| crystal | symmetry | case | theory | remark | result |
|---|---|---|---|---|---|
| the reaction Ir(acac)2* + O* → Ir(acac)* + CH3C(O)2CHC(CH3)O* on Ir(111) | - | acac: acetylacetonate | optB88-vdW//rev-vdW-DF2 | this method puts whole depositions too far uphill | reaction energy for separately adsorbed reactants and products 0.17 eV |
| process CuF(OH)(g) + e⁻ → Cu(OH)(g) + F⁺(g) + 2e⁻ | - | - | PBE0-D3(BJ)//ωB97X-D3(BJ) | not checked against measurements; the double hybrid and the other functionals disagree | E_th (thermochemical, 0 K) 21.37 eV |
| the gas-phase dissociative electron attachment e⁻ + TiCpCl2 → TiCpCl⁻ + Cl | - | - | PBE0-D3(BJ)//ωB97X-D3(BJ) | not checked against measurements; a ground state's spin is unsure | E_th (thermochemical, 0 K) 3.78 eV |
| 4H-silicon carbide | P6_3mc, #186 | C–vacancy defect pair (C_Si–V_Si), 4H polytype, charge -1, spin 3/2, on the hexagonal site of Si and the quasi-cubic site of Si, about Cs symmetry, nucleus: C with 1 C at 1.57 Å and 2 Si at 1.88 to 1.89 Å, with the most spin | HSE06 | - | ¹³C Fermi contact term a 41.3 MHz; ¹³C anisotropic hyperfine parameter b (A∥ = a + 2b) 21.6 MHz; spin density integrated over the atom's Voronoi cell 0.720 electrons; s-projected spin magnetization within the atom's PAW sphere 0.030 electrons; p contribution to the site's PAW-sphere spin magnetisation 0.365 electrons |
| amorphous oxide with a metal composition of In:Ga:Zn = 4:2:3 | - | O atom (bonded to 2 In and 2 Zn; 3.76 Å from the defect) at an O vacancy holding two H (charge +2; as one H on metal and a hydroxyl; the missing O was bonded to 3 In and 1 Zn; nearest metals In at 2.0 Å, Zn at 2.1 Å, In at 2.3 Å, In at 2.7 Å and Ga at 3.1 Å) | r2SCAN | such values missed their lab check; a learned potential made the glass | ¹⁷O QCC (C_Q) -2.75 MHz; electric-field-gradient (EFG) asymmetry η 0.35 |
| polar orthorhombic HfO2 (space group 29) with cation-site Sr at 6.25% and compensating O vacancies on 3.12% of the O sublattice | - | (111) film, ε_xx = ε_yy = 0%, single SQS cell (Hf30Sr2O62) | r²SCAN+rVV10 | - | mean Z* of Sr 2.65 e; mean Z* of Hf 5.14 e; mean Z* of O -2.57 e |
| IGZO (InGaZnO4) | P2/m, #10 | In-on-Zn antisite defect (In_Zn), host with row-type Ga–Zn order, defect in charge state q = +1 | r2SCAN | - | net atomic charge from Bader analysis for one In atom 0.0 Å from the center of the defect 1.90 e; average partial charge from Bader analysis of 4 oxygen atoms 2.1 Å away from the defect center -1.29 e; net atomic charge from Bader analysis for one O atom 2.2 Å from the center of the defect -1.30 e; average partial charge from Bader analysis of 2 gallium atoms 3.2 Å away from the defect center 1.92 e; net atomic charge from Bader analysis for one Zn atom 3.3 Å from the center of the defect 1.32 e; average partial charge from Bader analysis of 4 gallium atoms 3.4 Å away from the defect center 1.93 e |
| the reaction cyclo[CH2CH2CH2CH2CH]* → cyclo[CH2CH2CH2CHCH]* + H* on Co(0001) | - | - | optB88-vdW//rev-vdW-DF2 | the same calculation in rev-vdW-DF2 missed its lab check | activation energy from the adsorbed reactant 0.17 eV |
| indium zinc oxide (amorphous, 1 In per 1 Zn) | - | In atom (bonded to 6 O; 3.18 Å from the defect) at interstitial H (charge -1; as H on metal; nearest metals In at 1.8 Å, Zn at 2.3 Å, Zn at 2.6 Å, Zn at 2.7 Å and In at 3.2 Å) | r2SCAN | not checked against measurements; a learned potential made the glass; usually not the lowest form at this charge; without the cell's charged background, about 0.2 eV higher per unit of positive charge; with the core hole its sign may differ | In 1s binding energy shift in the initial-state approximation, relative to the In mean in the pristine film -0.42 eV; initial-state chemical shift of the In 1s XPS binding energy from the same atom's defect-free value 0.21 eV |
| cubic yttrium oxide | Ia-3, #206 | native O interstitial (O_i), charge -1, spin 1/2, about C1 symmetry, nucleus: Y with 7 O at 2.26 to 2.38 Å, 2.26 Å from the atom with the most spin, mean of 2 alike | PBEsol on HSE06 geometries | this charge is never the stable one; the isotropic part lacks core polarization | ⁸⁹Y Fermi contact coupling a_iso 5.34 MHz; A_dip(⁸⁹Y) (A∥ = A_iso + 2A_dip) -0.71 MHz |
| zinc blende SiGe | F-43m, #216 | C–vacancy defect pair (C_Si–V_Si), an ordered alloy, charge -1, spin 1/2, about Cs symmetry, nucleus: Si with 4 Ge at 2.39 to 2.50 Å, 4.29 Å from the atom with the most spin, mean of 2 alike | HSE06 | the ground state is unsure; may be spin-contaminated; rough, as it's sensitive to the k-mesh; the isotropic part lacks core polarization | ²⁹Si HFC A_xx (principal value of smallest magnitude) 7.85 MHz; ²⁹Si A-tensor principal component of second-largest magnitude 9.12 MHz; ²⁹Si principal hyperfine coupling constant of largest magnitude 15.9 MHz |
| the aqueous cleavage of the Hf-O bond of Hf(OH)2F-OHf(OH)3 (a cluster model of HfO2) by H2O2 (keeping its O-O bond) | - | 3 further explicit waters, etchant at 1 mol/L, a path on which the metal first binds the new group | r²SCAN-D4/SMD//B3LYP-D4 | this method missed its lab check; in ωB97M-V/SMD it lies below a neighboring minimum, so is no barrier from that side; includes the metal's uptake of water; the metal may hold too few waters; forms with a further bridge, which can be much lower, were left out | relative Gibbs energy of TS2 (hydrogen transfer, 25 °C, separated reactants as zero) -86.8 kJ/mol; Gibbs energy of the fourth transition state relative to the separated reactants (Hf-O forms and H transfer, 25 °C) -78.9 kJ/mol |
| 2L In2S3 (α-In2Se3 type, fourfold sides inward, AcBbA BcCaB) | - | stacking written from the bottom layer up, anion sites capitalized, field-effect doping with two symmetric gates, 300 K electronic temperature, no relaxation upon doping | rev-vdW-DF2 | not checked against measurements | fraction of the 2DHG in layer 1 from the bottom at sheet density p_s = 3×10¹³ cm⁻² 0.51; fraction of the 2DHG in layer 2 from the bottom at sheet density p_s = 3×10¹³ cm⁻² 0.49; fraction of the 2DHG in layer 1 from the bottom at sheet density p_s = 1×10¹³ cm⁻² 0.52; fraction of the 2DHG in layer 2 from the bottom at sheet density p_s = 1×10¹³ cm⁻² 0.48; fraction of the 2DHG in layer 1 from the bottom at sheet density p_s = 0.3×10¹³ cm⁻² 0.55; fraction of the 2DHG in layer 2 from the bottom at sheet density p_s = 0.3×10¹³ cm⁻² 0.45 |
| 4H hexagonal PbZrO3 | - | stress-free | LDA | not checked against measurements; the 4H hexagonal cell's phonons weren't tested | energy difference ΔE relative to the perovskite structure 460.2 meV per formula unit |
| an isolated pair of neutral Rb and Pb atoms | - | lowest electronic state found, classical scattering by the repulsive part of the potential, by centre-of-mass energy | scalar-relativistic CCSD(T) | not checked against measurements | momentum transfer cross-section σ_mt at a collision energy of 100 eV 5.78 Å²; momentum transfer cross-section σ_mt at a collision energy of 300 eV 3.59 Å²; momentum transfer cross-section σ_mt at a collision energy of 1000 eV 2.03 Å²; momentum transfer cross-section σ_mt at a collision energy of 3000 eV 1.10 Å² |
| Cu in place of one Si atom 4.2 Å below the Si-terminated MnP-type RhSi(011) surface | - | axes b < a < c | RPBE on rescaled rev-vdW-DF2 geometries | the same calculation in rev-vdW-DF2 missed its lab check on pure metals | E_sub (Cu replacing Si, solid Cu and Si as references) 2.40 eV |
| silver adatom on a free-standing trigonal-prismatic (2H) WSe2 monolayer | - | - | rev-vdW-DF2 | not checked against measurements | uncharged-defect formation energy (μ_Ag from bulk fcc Ag) 2.17 eV |
| corundum (alumina) | - | C–C defect pair (C_Al–C_Al), minimum-energy configuration at every charge state | r2SCAN | not checked against measurements | relaxation volume in charge state +4 with the Fermi level at the valence band maximum 7.5 Å3; relaxation volume of the defect with charge +4, electron chemical potential at the CBM 39.3 Å3 |
| BaCeO3 in its perovskite form | - | orthorhombic Pnma, fully relaxed, pseudocubic setting with a ≤ b ≤ c | PBEsol | the same calculation in r2SCAN+rVV10 missed its lab check | wavenumber of the soft transverse optical phonon polarised along a 89 cm-1; frequency of the b-polarised soft phonon 105 cm-1; soft-mode wavenumber along c 105 cm-1; fraction of the a-axis ionic permittivity due to the soft mode 0.14; soft-mode fraction of the ionic dielectric tensor component ε_ion,bb 0.17; relative weight of the soft mode in the phonon part of the permittivity (E ∥ c) 0.17 |
| gaseous WFCl4⁻ | - | triplet, anion of: tetrachlorofluorotungsten | ωB97X-D3(BJ) | - | lowest spin population on an individual chlorine atom from Hirshfeld analysis 0.07; most positive spin population of an individual chlorine atom from Hirshfeld analysis 0.12 |
| surface reaction chd(ads) → cyclo[CH2CHCHCHCHCH](ads) + H(ads) on Mo(321) | - | chd: 1,3-cyclohexadiene | RPBE//rev-vdW-DF2 | not checked against measurements | reaction energy for separately adsorbed reactants and products -0.33 eV |
| Y3Rh2Si3 | Cmcm, #63 | structure optimized with r2SCAN, axes chosen so that c > b > a | r²SCAN + SOC + Boltzmann transport with a constant mean free path | not checked against measurements | transverse Lorentz-force magnetoresistance Δρ/ρ (mean over three axes, B × MFP = 100 T nm) 1.9 %; transverse Lorentz-force magnetoresistance Δρ/ρ (mean over three axes, B × MFP = 1000 T nm) 53 %; orbital Δρ_∥/ρ_0 averaged over three axes at Bℓ = 100 T·nm 0.62 %; orbital Δρ_∥/ρ_0 averaged over three axes at Bℓ = 1000 T·nm 9.2 % |
| the reaction AlBr* + H* → Al* + HBr* on Al-terminated γ-TiAl(110) | - | - | harmonic transition-state theory on RPBE//rev-vdW-DF2 | may include the slab's own magnetism; only an estimate, as no saddle converged | 200 °C forward rate constant per site at unit coverages, log10(k/s⁻¹) -11.5; 300 °C forward rate constant per site at unit coverages, log10(k/s⁻¹) -7.1; 400 °C forward rate constant per site at unit coverages, log10(k/s⁻¹) -4.0; 300 °C reverse rate constant per site at unit coverages, log10(k/s⁻¹) 12.7 |
| ruthenium aluminide (RuAl) | Pm-3m, #221 | one C atom captured by the Al monovacancy, C coordinated by 4 Ru and 1 Al, vacancy formation energy included, C from CH4 releasing H2, removed Al referenced to elemental Al | RPBE on rescaled r²SCAN geometries | not checked against measurements | E_sol (no ZPE) 5.10 eV; impurity solution energy after r2SCAN zero-point correction 4.55 eV |
| gas-phase electron-impact dissociative ionization e + Cu(NH2)2 → Cu(NH2)⁺ + NH2 + 2e | - | - | ωB97M-V//ωB97X-D3(BJ) | not checked against measurements; the double hybrid and the other functionals disagree | E_th (thermochemical, 0 K) 10.53 eV |
| gaseous ZnEt(OH)⁻ | - | doublet, anion of: ethyl(hydroxo)zinc | ωB97X-D3(BJ) | the ion is at best metastable | zero point energy (ZPE) 2.070 eV |
| diamond cubic Si | Fd-3m | Ge on Si's site next to interstitial C, charge -1, spin 1/2, about Cs symmetry, nucleus: Ge with 4 Si at 2.41 to 2.47 Å, part of the defect, 3.97 Å from the atom with the most spin | HSE06 | - | spin density integrated over the atom's Voronoi cell 0.003 electrons; p contribution to the site's PAW-sphere spin magnetisation -0.001 electrons; d-orbital spin population in the atom's PAW sphere 0.001 electrons |
| gaseous IrOI2 | - | name: diiodooxoiridium | binary-encounter-Bethe (BEB) theory on Hartree-Fock orbitals with an ωB97M-V threshold | not checked against measurements; Hartree-Fock's electronic state may differ from DFT's | k_ion (Maxwellian electrons, k_BT = 2 eV) 5.1e-16 m³/s; k_ion (Maxwellian electrons, k_BT = 3 eV) 4.1e-15 m³/s; k_ion (Maxwellian electrons, k_BT = 5 eV) 2.5e-14 m³/s; k_ion (Maxwellian electrons, k_BT = 10 eV) 1.2e-13 m³/s |
| WC-type WC (11-20) twin boundary | - | - | PBEsol | not checked against measurements | work of separation 5.60 J/m2 |
| aqueous-phase substitution reaction [Cu(H2O)4]⁺ + CH4N2S → [Cu(CH4N2S)(H2O)3]⁺ + H2O | - | ligand, in any protonation state: thiourea | r²SCAN-D4/SMD//B3LYP-D4 with 12 explicit outer waters | the same calculation in ωB97M-V/SMD missed its lab check; the method's mean absolute error on like measurements is 1.9 log units; a structure keeps a stray imaginary mode | log10 of the complex formation constant at 25 °C 10.1 |
| gas-phase dissociation CH2=CMeCOOMe⁻ → CH3OC(O)CCH2⁻ + CH3 | - | parent molecule: methyl methacrylate | ωB97M-V//ωB97X-D3(BJ) | not checked against measurements; the ion is at best metastable | ΔE_diss(0 K) 2.49 eV |
| α-cristobalite SiO2(101) with single silanols (one OH per surface Si) at 4.9 per nm² | - | reaction O-Hf(NEtMe)3* + NH3 → O-Hf(NH2)(NEtMe)2* + HNEtMe (co-reactant's ligand exchange; following O-H* + Hf(NEtMe)4 → O-Hf(NEtMe)3* + HNEtMe; the grafted Hf is bonded to one O and one OH of the surface), in-plane supercell area 1.63 nm² | RPBE//r²SCAN+rVV10 | not checked against measurements; includes a rearrangement after desorption; other bonds change too | energy required to desorb the gaseous product -2.09 eV |